Calculated properties

We ran DFT-PBEsol on a neutral gallium interstitial (Ga<sub>i</sub>) in MgZn<sub>6</sub>Ga<sub>2</sub> (Immm, orthorhombic) (27 atoms/cell) and found that its density of states within about 0.4 eV of the Fermi level is 0.296 states/eV per atom.
When a sheet of TiMnSe4 (C2/m) (2 layers) is calculated with r2SCAN+rVV10, the density of states within about 0.2 eV of the Fermi level is 0.246 states/eV per atom, the spin polarisation near the Fermi level is 74.36 % and the largest spin moment on one atom is 3.328 μB.
We ran TASK on the (111) surface of Rb2PoBr6 (Fm-3m) (18.7 Å film) and found that its ionization energy is 6.79 eV.
When a 2D slab of CaPS<sub>3</sub> (R-3, rhombohedral) (N = 3 layers) is calculated with PET-MAD-S 1.6+D3(BJ) (machine-learned potential), the cleavage energy is 0.26 J/m2.
When the neutral tellurium vacancy (VTe) (6-fold site) in ScAgTe<sub>2</sub> (R3m, rhombohedral) (relative to the pure elements, supercell of 28 atoms) is calculated with DFT-PBEsol, the defect formation energy is 1.83 eV.
We ran DFT (LDA) on Ta substituting for Y (13-fold site) in Y4Ir3Au (P4/mmm) (25% Ta) and found that its density of states within about 0.4 eV of the Fermi level is 0.659 states/eV per atom.
We ran MACE-MPA-0 (machine-learned potential) on a palladium atom occupying a beryllium lattice site (PdBe) in orthorhombic beryllium silicon nitride (Pna2<sub>1</sub>, orthorhombic) (1 out of 8) and found that its substitution energy is 6.10 eV.
When a (100) slab of Sc<sub>3</sub>Pd<sub>2</sub> (P4/mbm, tetragonal) (3.6 Å slab) is calculated with DFT-PBEsol, the work function is 3.57 eV.
When a selenium atom occupying a sulfur lattice site (SeS) in RbTlS<sub>2</sub>O<sub>8</sub> (R32, rhombohedral) (1 out of 8) is calculated with DFT-r2SCAN, the lattice constant a is 4.926 Å, the lattice constant c is 25.96 Å, the mean distance from the doped site to its 4 nearest neighbours is 1.649 Å and the change in volume per atom is 1.111 %.
When a (010) slab of Ce<sub>2</sub>Ni<sub>2</sub>Sn (Immm, orthorhombic) (5.8 Å slab) is calculated with DFT-PBEsol, the mean distance to the nearest neighbour is 2.533 Å, the distance between the film's outermost nuclei is 4.406 Å and the shortest distance between two atoms is 2.319 Å.
When NaLaSe<sub>2</sub> (R-3m, rhombohedral) is calculated with DFT-r2SCAN, the energy of formation is -2.03 eV/atom.
We ran DFT-HSE06 on a selenium atom occupying a tellurium lattice site (SeTe) (site 1 of 2) in Cu<sub>2</sub>ZnSiSTe<sub>3</sub> (Cm, monoclinic) (1 out of 12) and found that its substitution energy is -0.33 eV.
We ran DFT-r2SCAN on Hf<sub>2</sub>TaSnS<sub>8</sub> (P3m1, trigonal) and found that its density of states within about 0.4 eV of the Fermi level is 0.191 states/eV per atom.
When the (11-20) surface of NaGaSi (P63/mmc) (8.2 Å film) is calculated with DFT-HSE06, the ionization energy is 4.28 eV.
When a (100) slab of IrIn<sub>5</sub> (I4/mcm, tetragonal) (7.1 Å slab) is calculated with DFT-r2SCAN, the mean distance to the nearest neighbour is 2.730 Å, the distance between the film's outermost nuclei is 6.298 Å and the shortest distance between two atoms is 2.689 Å.
We ran HSEsol on CdHg<sub>4</sub>Se<sub>2</sub>Te<sub>3</sub> (I-4m2, tetragonal) and found that its computed band gap is 0.00 eV.